First-principles data

crystal; system; theory; remark; ionisation energy from the bulk band edge (mean of both faces) [eV]
free-standing ZrO2 slab (parent phase: monoclinic P21/c, orientation: (100), cation layers: 6); H2O coverage of 2 per 28 Å² on each side; r2SCAN+rVV10; "the same calculation in HSE06 missed its lab check; sensitive to the arrangement of H; the k-mesh can miss a band edge"; 6.79